Calculated properties

Formula & Symmetry & Case & Theory & Remark & Isotropic hyperfine coupling constant of ⁶⁷Zn [MHz] & b(⁶⁷Zn) (hyperfine convention A∥ = a + 2b) [MHz] \\
\hline
wurtzite zinc monoxide & P6₃mc & gallium atom occupying a zinc lattice site neighboring a zinc vacancy defect (Ga_Zn–Vac_Zn), charge 0, spin 1/2, about C1 symmetry, nucleus: Zn with 4 O at 1.94 to 2.00 Å, 2.0 Å from the atom with the most spin & DD-PBE0 on HSE06 geometries & the isotropic part lacks core polarization & -19.1 & -1.86 \\
indium gallium zinc oxide & P2/m & nitrogen atom occupying an oxygen lattice site neighboring a zinc antisite on the gallium site (N_O–Zn_Ga), Ga and Zn ordered in rows, charge +1, spin 1/2, on the O site with 2 Ga and 2 Zn at a mean 1.99 Å, about Cs symmetry, nucleus: Zn with 4 O at 1.98 to 2.20 Å and 1 N at 2.20 Å, 2.2 Å from the atom with the most spin, mean of 2 alike & r2SCAN on HSE06 geometries & this charge is never the stable one; the isotropic part lacks core polarization & 8.29 & 4.18 \\
diamond cubic elemental silicon & Fd-3m & substitutional carbon dopant neighboring a substitutional zinc dopant (C_Si–Zn_Si), charge -1, spin 1/2, about Cs symmetry, nucleus: Zn with 1 C at 2.12 Å and 3 Si at 2.42 to 2.53 Å, part of the defect, 2.51 Å from the atom with the most spin & r2SCAN on HSE06 geometries & the isotropic part lacks core polarization & -12.7 & 8.25 \\
c-diindium trioxide & - & zinc atom occupying an indium lattice site neighboring an indium vacancy defect (Zn_In–Vac_In), charge -1, spin 1/2, on the In site with 6 O at a mean 2.18 Å and the In site with 6 O at a mean 2.19 Å, about C1 symmetry, nucleus: Zn with 5 O at 2.04 to 2.17 Å, part of the defect, 2.73 Å from the atom with the most spin & PBEsol on HSE06 geometries & the isotropic part lacks core polarization & -2.27 & 0.45 \\
4H-carborundum & P6₃mc & zinc atom occupying a silicon lattice site (Zn_Si), 4H polytype, charge +1, spin 3/2, on the hexagonal site of Si, about C3v symmetry, nucleus: Zn with 4 C at 2.06 to 2.08 Å, part of the defect, 2.06 Å from the atom with the most spin & PBEsol on HSE06 geometries & the isotropic part lacks core polarization & -14.8 & -0.33 \\